Simulation summary

1. orthorhombic Mg3HgS4 (Cmmm), substitutional P on the S site (next to 2 Hg and 4 Mg), 1/16 substitution: SevenNet-0+D3(BJ) (machine-learned potential) substitutional energy 1.89 eV
2. trigonal ScGeSb3Te7 (P3m1), substitutional Bi on the Te site (site 6 of 7), 1/28 substitution: r2SCAN+rVV10 substitutional energy 1.02 eV
3. hexagonal tungsten mononitride (P-6m2), substitutional Rh on the W site, 1/18 substitution: BLYP (remark: doubtful: it includes the strain energy of another functional's geometry) substitutional energy -0.23 eV
4. 6H-BaFeO3 (P63/mmc), Y substituting for Ba (site 2 of 2), 1 in 6: N12 (remark: doubtful: it includes the strain energy of another functional's geometry) substitutional energy -1.32 eV
5. β-YPS (C2/m), substitutional Au on the Si site, 1/6 substitution: LDA (remark: doubtful: it includes the strain energy of another functional's geometry) substitutional energy 11.81 eV
6. wolframite-type indium orthovanadate (P2/c), substitutional Sc on the vanadium site, 1/4 substitution: PBEsol substitutional energy 1.78 eV
7. tetragonal ZnTiN2 (zinc titanium nitride) (I-42d), substitutional P on the N site, 1/16 substitution: HSE06 substitutional energy 2.02 eV
8. orthorhombic Cu2CdSiS2Te2 (Fmm2), substitutional Bi on the Te site, 1/8 substitution: HSE06 substitutional energy 1.74 eV
9. tetragonal PtS (platinous sulfide) (P42/m), substitutional Na on the Pt site (site 1 of 3), 1/16 substitution: PBEsol substitutional energy 0.52 eV
10. tetragonal CaZn11 (I41/amd), substitutional Ag on the Zn site (site 1 of 3), 1/22 substitution: r2SCAN+D4 substitutional energy -0.18 eV
11. YSi2 (P6/mmm), Sn substituting for Si, 1 in 16: PET-MAD-S 1.6 (machine-learned potential) substitutional energy 0.93 eV
12. La3BiO (R-3m), H substituting for O, 1 in 9: HSE06 substitutional energy 4.75 eV
13. hexagonal TiCrC2 (P63/mmc), substitutional Si on the C site, 1/16 substitution: r2SCAN substitutional energy 2.84 eV
14. LiLaPtSn (F-43m), Ag substituting for Pt, 1 in 8: r2SCAN substitutional energy 1.88 eV
15. ferroelectric LiTaO3 (R3c), Se substituting for O, 1 in 24: WC (remark: doubtful: it includes the strain energy of another functional's geometry) substitutional energy 5.75 eV
16. orthorhombic Hf2MoZn2 (Cmmm), substitutional Ti on the Mo site, 1/7 substitution: PBEsol substitutional energy 0.01 eV
17. HfSnS3Se (P-1), Cl substituting for S (site 1 of 3), 1 in 12: MACE-MPA-0+D3(BJ) (machine-learned potential) substitutional energy -0.30 eV
18. tetragonal SrLaRh2N2 (P-4m2), substitutional P on the N site, 1/8 substitution: mBEEF (remark: doubtful: it includes the strain energy of another functional's geometry) substitutional energy 1.07 eV
19. orthorhombic Ba5Au2Bi (Fmmm), substitutional La on the Ba site (14-fold site), 1/20 substitution: AM05 (remark: doubtful: it includes the strain energy of another functional's geometry) substitutional energy 0.71 eV
20. chalcopyrite cadmium tin diphosphide, substitutional Ca on the Cd site, 1/8 substitution: r2SCAN substitutional energy -1.24 eV
21. tetragonal Ba3AlO5 (I4/mcm), substitutional Cd on the Al site, 1/8 substitution: PET-OMAD-S (machine-learned potential) substitutional energy 7.29 eV
22. tetragonal Sc4ZrN4 (I4/m), substitutional Bi on the Sc site, 1/16 substitution: r2SCAN substitutional energy 6.76 eV
23. rhombohedral LaIrAl2 (R3m), substitutional Co on the Ir site, 1/16 substitution: rev-vdW-DF2 (remark: doubtful: it includes the strain energy of another functional's geometry) substitutional energy 1.32 eV
24. rhombohedral In2PAs (R3m), substitutional Si on the P site (site 1 of 4), 1/12 substitution: r2SCAN+D3(BJ)-ATM+SOC (remark: doubtful: it includes the strain energy of another functional's geometry) substitutional energy 1.82 eV